DFT results

chalcopyrite cadmium germanium arsenide (space group I-42d), boron dopant on a germanium site, 1 in 8; DFT (PBEsol); substitutional energy 1.13 eV
Ga4Se2STe3 (space group Cm); PBE+D3(BJ); calculated density 5.919 g/cm³; avg. NN distance rNN 2.593 angstrom; cell parameter a 15.45 angstrom; lattice constant b 3.802 angstrom; c lattice constant 8.192 angstrom; β (conventional cell) 96.56 °
HgCdSe2 (space group P3m1), (11-20) facet, 6.5 Å film; revPBE; VBM depth below vacuum 5.59 eV
HfO2 (space group P42/nmc), (100) surface, 8.9 Å film; AM05; VBM depth below vacuum 4.94 eV
Pd2PtFe3 (space group P4/mmm); EAM (force field) (remark: without LO-TO splitting); highest Γ-point phonon frequency 242 1/cm
SnFe3 (space group P6_3/mmc), (0001) facet, 8.5 Å film; DFT (PBEsol); surface energy per unit area 1.69 J/m^2
orthorhombic bismuth selenide (space group Pnma), 2D form, 2 layers; rVV10; E_vac − E_CBM 4.60 eV
Sb3GaSe4Te2, bromine dopant on a selenium site (site 1 of 4) in a sheet, 1 in 8; DFT (PBE) (remark: doubtful); vacuum work function 4.21 eV
Mo3Se2S4 (space group P1), 2D form, 2 layers; SevenNet-l3i5+D3(BJ) (machine-learned potential); cleavage energy Ecl 0.54 J/m^2
Si4Ge3C (space group P-43m), neutral antisite carbon on the silicon sublattice, 64-atom cell; DFT (r2SCAN); DOS within ~0.4 eV of EF 0.066 states/eV per atom
LaBO3, (010) film, about 8 Å thick, with S for the outermost O; DFT (PBEsol); avg. NN distance rNN 1.633 angstrom; vertical height h between the lowest and highest atoms 8.300 angstrom; shortest interatomic distance between a substituted site and the remainder of the film 1.802 angstrom
normal spinel magnesium orthotitanate, neutral antisite magnesium on the titanium sublattice, 28-atom cell, from the pure elements; SevenNet-0+D3(BJ) (machine-learned potential); energy of formation 6.77 eV